We ran optB88-vdW on P_{Se} (site 2 of 2) in trigonal S3Se2TeZr3 in #156 (dopant: P, 12.5%) and found that its DOS within ~0.4 eV of EF is 0.163 states/eV per atom.
We ran PBEsol on orthorhombic IrTiV2 in #40 and found that its calculated band-gap energy is 0.00 eV.
When V_{Zn}^{×} in trigonal AuRh2Y3Zn3 in #157 (vs. pure elements, 27 atoms/cell) is calculated with PET-OMAD-S (machine-learned potential), the E_f is 1.31 eV.
We ran r2SCAN+D3(BJ) on monoclinic HgMg5O6 in #12 (remark: doubtful: the cell and its end members may not have kept one structure) and found that its mixing energy relative to HgO and MgO in the P3221 structure is 119.8 meV per atom.
When V_{Rh}^{×} in tetragonal Al2Co2IrRhTi2 in #115 (32 atoms/cell) is calculated with SOGGA, the DOS within ~0.4 eV of EF is 0.523 states/eV per atom, the spin polarization around the Fermi energy is 32.08 %, the total spin magnetic moment of the cell is 4.805 Bohr magnetons and the largest on-site spin moment is 0.867 Bohr magnetons.
We ran HSE06 on monoclinic NbO5V in #5 and found that its calculated largest eigenvalue gap in the neighborhood of the Fermi level is 3.179 eV and its calculated ε(lowest unoccupied) − ε(highest occupied) is 3.179 eV.
When the (10-10) face of hexagonal HfPdSi in #189 (t_film = 18.9 Å) is calculated with r2SCAN, the surface energy γ is 2.04 J m-2.
When V_{Mo}^{×} in rhombohedral MoS3SeTi in #160 (24 atoms/cell) is calculated with rev-vdW-DF2, the DOS within ~0.4 eV of EF is 0.510 states/eV per atom.
We ran r2SCAN+rVV10 on the (110) face of tetragonal CuNi2Ti in #123 (t_film = 6.4 Å) and found that its surface energy γ is 2.16 J m-2.
We ran vdW-DF on Li_{Sn} in tetragonal Cd3Se4Sn in #121 (site fraction 1/4) (remark: doubtful: it includes the strain energy of another functional's geometry) and found that its energy of substitution is -1.74 eV.
We ran HISS on the (10-10) face of hexagonal Ag6LaSr2 in #191 (t_film = 21.3 Å) and found that its vacuum work function is 3.13 eV.
We ran HSE06 on Al_{As}^{×} (site 4 of 4) in rhombohedral Al7As4GaSb4 in #160 (48 atoms/cell) (remark: doubtful: the moment doesn't fit the electron count, so bands are partly filled on this k-mesh) and found that its calculated largest eigenvalue gap in the neighborhood of the Fermi level is 0.520 eV, its calculated ε(lowest unoccupied) − ε(highest occupied) is 0.000 eV, its total spin magnetic moment of the cell is 1 Bohr magnetons and its largest on-site spin moment is 0.089 Bohr magnetons.
When a 2D sheet of tetragonal CaHI in #129 (1L nanosheet) is calculated with HSE06+D3, the vertical height h between the lowest and highest atoms is 5.644 Å and the length of lattice vector a is 3.990 Å.
We ran BLYP on the (010) face of monoclinic FK2N2 in #12 (t_film = 7.6 Å) and found that its surface energy γ is 0.29 J m-2.
When monoclinic Hf2S8SnZr in #6 is calculated with rev-vdW-DF2, the hole effective mass (harmonic mean over directions) is 0.681 m0.
We ran r2SCAN on Ni_{Fe} in cubic Fe4TaV in #216 (site fraction 1/16) (remark: doubtful) and found that its total spin magnetic moment of the cell is 37.91 Bohr magnetons.
When rhombohedral BC3Ga4Zr8 in #166 is calculated with PBEsol, the DOS within ~0.4 eV of EF is 0.450 states/eV per atom, the Voigt–Reuss–Hill shear modulus is 65.73 GPa, the Hill-averaged Young's modulus is 168.1 GPa, the c11 is 269.7 GPa, the c12 is 67.01 GPa and the c13 is 71.68 GPa.
When the (100) face of tetragonal BaN2Zr in #129 (t_film = 4.1 Å) is calculated with MACE-MPA-0 (machine-learned potential), the surface energy γ is 0.75 J m-2.
We ran HSE12s on Cl_{N} (site 1 of 4) in tetragonal N7Ti6Zr in #139 (dopant: Cl, 14.3%) and found that its DOS within ~0.4 eV of EF is 0.353 states/eV per atom.
We ran PBEsol on cubic AgInSn in #216 (remark: doubtful) and found that its DOS within ~0.4 eV of EF is 0.336 states/eV per atom.
We ran r2SCAN on a neutral Ba vacancy (site 1 of 2) in Ba4TaRu3O12 in R-3m (40-atom cell) and found that its DOS within ~0.4 eV of EF is 0.283 states/eV per atom, its spin polarization around the Fermi energy is -58.09 %, its total spin magnetic moment of the cell is 8 Bohr magnetons and its largest on-site spin moment is 1.424 Bohr magnetons.
When Cu2ZnSiS4 in Pmn21 is calculated with GW (G0W0 from HSE06), the calculated largest eigenvalue gap in the neighborhood of the Fermi level is 2.722 eV and the calculated ε(lowest unoccupied) − ε(highest occupied) is 2.722 eV. In experiments on it, the band gap is 3.04 eV (orthorhombic, wurtzite-derived).
When S_{Bi} in monoclinic Ba2BiNSr in #10 (site fraction 1/6) is calculated with HSE06, the calculated largest eigenvalue gap in the neighborhood of the Fermi level is 0.596 eV and the calculated ε(lowest unoccupied) − ε(highest occupied) is 0.000 eV.
We ran PBEsol on CaInB2O6 in R-3 and found that its DOS within ~0.4 eV of EF is 0.474 states/eV per atom.